{"formula": "tetragonal Sc6MgZr", "sg": "P4/mmm", "xc": "r²SCAN", "maximum spin moment within an atomic sphere [Bohr magnetons]": 0.54}